Calculated properties

Calculations on the (110) surface of ZrMnRh2 in Fm-3m (4.4 Å film) with DFT-HSE06 yield a WF of 3.97 eV.
With DFT-r2SCAN, we obtain for the (100) surface of SnAs in I4mm (4.0 Å film) a D(E) averaged from about 0.2 eV below to about 0.2 eV above EF of 1.114 states/eV per atom.
With DFT-r2SCAN, we obtain for a neutral O interstitial in Ca6PtO8 in Fm-3m (30-atom cell) an optical transition energy (median) of 8.417 eV.
Calculations on the neutral Te self-interstitial in BeHg6Te7 in R3 (28-atom cell, μi = μi(pure element)) with DFT-HSE06 (remark: doubtful: it includes the strain energy of another functional's geometry) yield an energy of formation of 1.73 eV.
Calculations on CaYRh2 in P4/mmm with PET-OMat-S (machine-learned potential) yield a Voigt–Reuss–Hill shear modulus of 35.80 GPa, a polycrystalline Young's modulus (Hill) of 93.31 GPa, a C11 of 144.2 GPa, a C12 of 51.69 GPa, a C13 of 46.09 GPa and a C33 of 135.9 GPa.
Calculations on Sc at the Ta position in hexagonal Ta2N in P-31m (1 out of 18) with PET-MAD-S 1.6 (machine-learned potential) yield a substitution energy of -0.89 eV.
With mBEEF, we obtain for Cd at the Sn position in Zr3Nb2Sn3 in P63/mcm (1 out of 12) a D(E) averaged from about 0.4 eV below to about 0.4 eV above EF of 0.623 states/eV per atom.
Calculations on the (100) face of MgPbSe2 in C2/m (4.0 Å thin film) with rVV10 yield a VBM depth below vacuum of 4.90 eV.
With BEEF-vdW, we obtain for NiSe6F2 in C2/m an electron band mass of 1.17 m₀.
With DFT-PBEsol, we obtain for the (10-10) surface of NiGaF6 in R-3 (7.1 Å film) a largest single-site spin moment (m_max) of 1.927 Bohr magnetons.
Calculations on the (110) face of Y2PtIn in P4/mmm (7.5 Å thin film) with DFT-r2SCAN yield a WF of 3.54 eV.
Calculations on BSi2As in I-42d with PET-MAD-S 1.6 (machine-learned potential) yield a Voigt–Reuss–Hill shear modulus of 76.38 GPa, a polycrystalline Young's modulus (Hill) of 185.0 GPa, a C11 of 180.8 GPa, a C12 of 65.89 GPa, a C13 of 71.02 GPa and a C33 of 182.4 GPa.
Calculations on a neutral Ru antisite on the Al site in MgNbRuAl in F-43m (cell size N_atoms = 32) with PBEsol+SOC (remark: doubtful: the moment doesn't fit the electron count, so bands are partly filled on this k-mesh) yield a total spin magnetic moment of the cell of 4.093 Bohr magnetons, a largest single-site spin moment (m_max) of 1.559 Bohr magnetons and a maximum absolute m_orb over all atomic sites of 0.138 Bohr magnetons.
With optB86b-vdW, we obtain for Ca3Ag8 in Im-3m a theoretical E_LUMO − E_HOMO of 0.000 eV.
With DFT-PBEsol, we obtain for the neutral O vacancy (next to 1 Mn and 1 W) in Ba3Mn2WO9 in P-3m1 (cell size N_atoms = 30) (remark: doubtful: the moment doesn't fit the electron count, so bands are partly filled on this k-mesh) a total spin magnetic moment of the cell of 15.19 Bohr magnetons and a largest single-site spin moment (m_max) of 3.467 Bohr magnetons.
With DFT-PBEsol, we obtain for the (110) surface of Ru2NiCu in P4/mmm (7.2 Å film) a WF of 5.04 eV.
With r²SCAN+SOC, we obtain for Zr2PtGe2 in P4/mbm (remark: doubtful: it includes the strain energy of another functional's geometry) a heat of formation of -0.89 eV atom⁻¹.
With SevenNet-l3i5 (machine-learned potential), we obtain for the (001) surface of YNi4P2 in P42/mnm (7.1 Å film) a surface energy per unit area of 1.56 J m-2.
Calculations on Pt substituting for Be in orthorhombic BeSiN2 in Pna21 (1 in 8) with DFT-HSE06 yield an a-axis lattice constant of 5.018 Å, a b lattice parameter of 5.868 Å, a lattice parameter c of 4.728 Å, an average distance from the impurity site to the 4 nearest atoms of 2.098 Å and a ΔV_atom/V_atom of 5.075 %.
Calculations on the (10-10) face of La4Au2Ag3 in P-3m1 (8.8 Å thin film) with r²SCAN+SOC (remark: doubtful: it includes the strain energy of another functional's geometry) yield a surface energy per unit area of 0.95 J m-2.
Calculations on the neutral Se vacancy (site 4 of 4) in Hf3TaS4Se4 in Cm (24-atom cell, μi = μi(pure element)) with HSE06+D3(BJ) (remark: doubtful: it includes the strain energy of another functional's geometry) yield an energy of formation of 4.28 eV.
Calculations on YScGa in Pnma with DFT-PBEsol (remark: without LO-TO splitting) yield an ω_max(Γ) of 240 1/cm.
Calculations on Mg at the Co position in L21 FeCo2Ge (doped with 6.25% magnesium) with DFT (LDA) yield a D(E) averaged from about 0.4 eV below to about 0.4 eV above EF of 1.211 states/eV per atom, a near-EF spin polarization of -64.64 %, a total spin magnetic moment of the cell of 38.34 Bohr magnetons and a largest single-site spin moment (m_max) of 2.588 Bohr magnetons.
Calculations on the (101) face of Sc4RuZn in P4/mmm (12.4 Å thin film) with DFT-r2SCAN yield a WF of 2.99 eV.
Calculations on Mg2Mo3O8 in P63mc with PBEsol+DMFT yield a largest long-lived d-shell local moment in the paramagnetic state of 0.053 Bohr magnetons and a maximum equal-time d-shell moment of 1.579 Bohr magnetons.
With DFT-HSE06, we obtain for the (010) face of LaTaN2O in Pbcm (11.2 Å thin film) a VBM depth below vacuum of 5.76 eV.
With DFT-PBEsol, we obtain for Sb at the Sn position in Cu2CdSnS3Se in Cm (1 out of 4) a theoretical E_LUMO − E_HOMO of 0.000 eV.
With DFT-r2SCAN, we obtain for Sc2ZrPd3 in P4/mmm a heat of formation of -0.81 eV atom⁻¹.
With DFT (LDA), we obtain for a neutral I vacancy (site 3 of 4) in I in C2 (24-atom cell) (remark: doubtful: the moment doesn't fit the electron count, so bands are partly filled on this k-mesh) a total spin magnetic moment of the cell of 0.853 Bohr magnetons and a largest single-site spin moment (m_max) of 0.146 Bohr magnetons.
With DFT-PBEsol, we obtain for a neutral Co antisite on the Zr site in Zr2Co2Au in P4/mbm (cell size N_atoms = 30) an average outward movement of the atoms coordinating the defect site of -0.203 Å and a maximum host-atom displacement Δr_max of 0.255 Å.
With DFT-r2SCAN, we obtain for the (100) surface of BaNiSi in P4/nmm (12.0 Å film) a surface energy per unit area of 0.81 J m-2.
Calculations on the (100) face of Al5AsSb4 in Imm2 (6.4 Å thin film) with HSE12s+SOC (remark: doubtful: it includes the strain energy of another functional's geometry) yield a surface energy per unit area of 0.70 J m-2.